Calculated properties

r2SCAN+U run on LiV2O5 [P1, triclinic] (remark: the magnetic order is undecided) finished: largest atomic moment = 0.71 μB, magnetisation = 0.13 T, lead of parallel spins over the best other order = 0.0 meV per magnetic atom
optB86b-vdW run on LiHS·H2O [Cmc21] finished: formation energy = -0.93 eV/atom
DD-r2SCANH run on Na5VO4F2 [P21] finished: excess of the least direct gap over the band gap by DD-r2SCANH = 0.00 eV
DFT (r2SCAN) run on MgMnSnSe4 [Imma] finished: formation energy = -0.85 eV/atom